Simulation summary

[r2SCAN+rVV10] Bi2S5 [C2]: formation energy = -0.3 eV per atom